When a (0 0 1) slab of CaAgGe2 (Pnma) (11.1-Å-thick slab) is calculated with DFT (r2SCAN), the surface energy γ is 0.5 J m-2.

When a (1 0 1) slab of HfMoSi4 (P4/mmm) (12.0-Å-thick slab) is calculated with WC (remark: doubtful: it includes the strain energy of another functional's geometry), the surface energy γ is 2.1 J m-2.